rev-vdW-DF2 predicts that (CH3)2NNH2 on Cl-precovered Rh(111) (6.0 Cl/nm²) (1.01 nm² cell) has a shortest adsorbate-to-substrate N–Rh bond distance of 2.11 Å, an internal C-N bond length of the adsorbate of 1.48 Å and a N–N bond length in the adsorbate of 1.47 Å.